Simulation summary

rocksalt neptunium monophosphide by DFT (PBEsol) -> C12 13.63 GPa, C44 7.58 GPa, maximum site-projected spin moment 3.134 μ_B, Voigt-Reuss-Hill Poisson ratio ν_VRH 0.346 [lab value: ordered moment = 1.8 μB (NaCl type, for Np, smaller of two moments in 3+3- structure)]
cubic MnPd2Li (Fm-3m) by DFT (PBEsol) -> C12 104.1 GPa, C44 73.27 GPa, maximum site-projected spin moment 3.808 μ_B, Voigt-Reuss-Hill Poisson ratio ν_VRH 0.322, vL (polycrystal) 4.742 km s⁻¹, vt (polycrystal) 2.432 km s⁻¹
B2 cobalt aluminide by r2SCAN meta-GGA (remark: doubtful) -> C12 134.0 GPa, Voigt-Reuss-Hill Poisson ratio ν_VRH 0.227, vL (polycrystal) 7.700 km s⁻¹
tetragonal LuFeNS (P4/mmm) by DFT (PBEsol) (remark: not the ground state) -> C12 117.3 GPa, C13 39.45 GPa, C33 216.4 GPa, C44 43.73 GPa, maximum site-projected spin moment 2.799 μ_B, Voigt-Reuss-Hill Poisson ratio ν_VRH 0.256
VMnFeGa (F-43m) by DFT (PBEsol) -> C12 176.2 GPa, C44 142.4 GPa, maximum site-projected spin moment 0.813 μ_B, E_MCA (positive: easy axis, negative: easy plane) 0.000 meV atom⁻¹, magnetocrystalline anisotropy energy density (positive for an easy axis) 0.000 MJ/m³, orbital part of the moment on the most strongly magnetic element 0.025 μ_B
hexagonal vanadium monocarbide (P-6m2) by DFT (PBEsol) -> C12 173.1 GPa, C13 158.3 GPa, C33 707.4 GPa, C44 119.4 GPa, maximum site-projected spin moment 0.419 μ_B, Voigt-Reuss-Hill Poisson ratio ν_VRH 0.278 [lab value: VC (Fm-3m): Poisson's ratio = 0.22 (298 K)]
tetragonal CoRu2Cu (P4/mmm) by DFT (PBEsol) -> C12 202.1 GPa, C13 209.0 GPa, C33 332.8 GPa, C44 171.3 GPa, maximum site-projected spin moment 0.720 μ_B, Voigt-Reuss-Hill Poisson ratio ν_VRH 0.304
tetragonal MnIn2 (P4/mmm) by r2SCAN meta-GGA -> C12 2.42 GPa, C13 34.70 GPa, C44 35.32 GPa, maximum site-projected spin moment 3.664 μ_B, vL (polycrystal) 3.627 km s⁻¹, vt (polycrystal) 2.141 km s⁻¹
L12 TiCo3 (Pm-3m) by r2SCAN meta-GGA (remark: doubtful) -> C12 190.5 GPa, C44 138.4 GPa, maximum site-projected spin moment 1.270 μ_B, Voigt-Reuss-Hill Poisson ratio ν_VRH 0.363
TiFeNiGa (F-43m) by DFT (PBEsol) (remark: not the ground state) -> C12 168.9 GPa, C44 113.0 GPa, maximum site-projected spin moment 0.646 μ_B, Voigt-Reuss-Hill Poisson ratio ν_VRH 0.343, vL (polycrystal) 5.888 km s⁻¹, vt (polycrystal) 2.879 km s⁻¹
cubic Ti3Si (Fm-3m) by DFT (PBEsol) -> C12 131.4 GPa, C44 72.83 GPa, maximum site-projected spin moment 0.810 μ_B, Voigt-Reuss-Hill Poisson ratio ν_VRH 0.375, vL (polycrystal) 6.367 km s⁻¹, vt (polycrystal) 2.850 km s⁻¹
tetragonal YNiO2 (P4/mmm), on the lattice of LaNiO2 by DFT (PBEsol) -> C12 134.9 GPa, C13 10.74 GPa, C33 182.5 GPa, C44 14.82 GPa, Voigt-Reuss-Hill Poisson ratio ν_VRH 0.320